InP (space group F-43m, #216), C on In's site at the antiphase boundary on (110), with an in-plane translation away from the ideal structure, q = +1 by r²SCAN -> net atomic charge of C from Bader analysis, site nearest the fault plane -1.12 e, dNN(C), site closest to fault plane 1.956 Å, Q_Bader(C), far from the fault -0.98 e, distance between C and its closest neighboring atom, far from the fault 1.985 Å